Computed values

Ag3Cu4 [P1] | r2SCAN+rVV10+SOC | density of states N(E) averaged over approximately EF ± 0.4 eV 0.280 states/eV per atom
ZrCuGe [P4/nmm], Cu-site Ni (NiCu), on 1 of 8 sublattice sites | HSE06 | density of states N(E) averaged over approximately EF ± 0.4 eV 0.323 states/eV per atom
Nb3Mn2Ru [P4/mmm], Nb-site Hf (HfNb) (next to 8 Mn and 6 Nb), on 1 of 12 sublattice sites | revTPSS | density of states N(E) averaged over approximately EF ± 0.4 eV 0.667 states/eV per atom
Ge10SiC [Cm], neutral Ge monovacancy (VGe) (site 2 of 10), simulation box of 36 atoms | GFN1-xTB (tight binding) (remark: doubtful: the average over energy may be far from the value at the Fermi level itself, and can even change the other way) | density of states N(E) averaged over approximately EF ± 0.4 eV 0.212 states/eV per atom